Simulation summary

TiPtCo2Si4 in Pm, No. 6 by r2SCAN → near-Fermi-level density of states (DOS, window half-width ≈ 0.2 eV) 0.457 states/eV per atom
Ta2Nb3C2N3 in Amm2, -1% biaxial strain in the (001) plane by r2SCAN → near-Fermi-level density of states (DOS, window half-width ≈ 0.2 eV) 0.474 states/eV per atom, strain-induced change in total energy 5.229 meV atom⁻¹, average in-plane normal stress (+ tensile, − compressive) -7.398 GPa
PdAuSn6Bi2 in P2, No. 3 by LDA (remark: doubtful) → near-Fermi-level density of states (DOS, window half-width ≈ 0.2 eV) 0.388 states/eV per atom
rock-salt AgF in Fm-3m by WC (remark: doubtful) → near-Fermi-level density of states (DOS, window half-width ≈ 0.2 eV) 0.190 states/eV per atom
Sn3C3Si2 in P3m1, No. 156 by SCAN → near-Fermi-level density of states (DOS, window half-width ≈ 0.2 eV) 0.199 states/eV per atom
ZrTe2 in P-3m1, No. 164, (0001) biaxial strain, ε = +2.25% by LDA → near-Fermi-level density of states (DOS, window half-width ≈ 0.2 eV) 0.317 states/eV per atom, mean magnitude of the group velocity on the Fermi surface 4.912 10⁵ m/s, strain-induced change in total energy 7.752 meV atom⁻¹, average in-plane normal stress (+ tensile, − compressive) 1.934 GPa
In2PSb in R3m, +0.75% uniaxial strain along [0001] by vdW-DF-cx → near-Fermi-level density of states (DOS, window half-width ≈ 0.2 eV) 0.050 states/eV per atom, strain-induced change in total energy 0.425 meV atom⁻¹, uniaxial stress (tension positive) 0.584 GPa
SbO in Pm-3m, No. 221 by LDA (remark: doubtful) → near-Fermi-level density of states (DOS, window half-width ≈ 0.2 eV) 0.223 states/eV per atom
TlAsGe2N4 in I-4 by LDA (remark: doubtful: the average over energy may be far from the value at the Fermi level itself, and can even change the other way) → near-Fermi-level density of states (DOS, window half-width ≈ 0.2 eV) 0.687 states/eV per atom
RuPdNi2Ge4 in Pm, No. 6, (001) biaxial strain, ε = +0.5% by BLYP → near-Fermi-level density of states (DOS, window half-width ≈ 0.2 eV) 0.531 states/eV per atom, strain-induced change in total energy 0.435 meV atom⁻¹, average in-plane normal stress (+ tensile, − compressive) 0.779 GPa
PtNi3SiGe3 in Pm, No. 6 by SCAN → near-Fermi-level density of states (DOS, window half-width ≈ 0.2 eV) 0.286 states/eV per atom
TaCu in P-6m2, No. 187 by LDA (VWN) → near-Fermi-level density of states (DOS, window half-width ≈ 0.2 eV) 0.647 states/eV per atom, mean magnitude of the group velocity on the Fermi surface 4.808 10⁵ m/s
TaWS2Se2 in P3m1, No. 156 by LDA → near-Fermi-level density of states (DOS, window half-width ≈ 0.2 eV) 0.440 states/eV per atom
rock-salt HfN in Fm-3m, No. 225 by rSCAN → near-Fermi-level density of states (DOS, window half-width ≈ 0.2 eV) 0.299 states/eV per atom, mean magnitude of the group velocity on the Fermi surface 11.04 10⁵ m/s
CSi7 in Pm by GFN1-xTB (tight binding) → near-Fermi-level density of states (DOS, window half-width ≈ 0.2 eV) 0.052 states/eV per atom, G_H 50.96 GPa, Hill Young's modulus E_H 129.2 GPa, ν (Hill average) 0.268, empirically estimated Vickers hardness 7.694 GPa, polycrystalline longitudinal sound velocity 8.376 km s⁻¹
CrNbCSi in R3m, -2.4% biaxial strain in the (0001) plane by PBE → near-Fermi-level density of states (DOS, window half-width ≈ 0.2 eV) 0.886 states/eV per atom, mean magnitude of the group velocity on the Fermi surface 2.749 10⁵ m/s, spin polarisation in the vicinity of the Fermi level -17.31 %, highest spin moment of any atom 0.386 μ_B
Nb2InC MAX phase, +1.5% equibiaxial strain in (11-20), other strain components zero by r2SCAN → near-Fermi-level density of states (DOS, window half-width ≈ 0.2 eV) 0.451 states/eV per atom, strain-induced change in total energy 8.268 meV atom⁻¹, average in-plane normal stress (+ tensile, − compressive) 5.633 GPa
Cu2Co3Pt in Cmmm, No. 65 by LDA → near-Fermi-level density of states (DOS, window half-width ≈ 0.2 eV) 1.295 states/eV per atom, spin polarisation in the vicinity of the Fermi level -69.13 %, highest spin moment of any atom 1.570 μ_B
Zn4P2S in P4/mmm, No. 123, in the Zn4As2S lattice by PBEsol (remark: doubtful) → near-Fermi-level density of states (DOS, window half-width ≈ 0.2 eV) 0.330 states/eV per atom
CoNi in P4/mmm, No. 123 by r2SCAN → near-Fermi-level density of states (DOS, window half-width ≈ 0.2 eV) 0.941 states/eV per atom, spin polarisation in the vicinity of the Fermi level -73.64 %, highest spin moment of any atom 1.901 μ_B [expt.: CoNi (Fm-3m): ordered moment = 1.8 μB (for Co, neutron diffraction)]
Ga2Al2N3Sb in Pm, No. 6, in the Ga2Al2N3As lattice by LDA → near-Fermi-level density of states (DOS, window half-width ≈ 0.2 eV) 0.117 states/eV per atom
Ga2SbCl in P-6m2, No. 187 by PBE+SOC → near-Fermi-level density of states (DOS, window half-width ≈ 0.2 eV) 0.243 states/eV per atom
Pd2GeSi in Pmn2_1, No. 31 by r2SCAN → near-Fermi-level density of states (DOS, window half-width ≈ 0.2 eV) 0.231 states/eV per atom
CoAg3Cu2 in P4mm, No. 99 by PBE → near-Fermi-level density of states (DOS, window half-width ≈ 0.2 eV) 0.735 states/eV per atom, spin polarisation in the vicinity of the Fermi level -58.07 %, highest spin moment of any atom 1.657 μ_B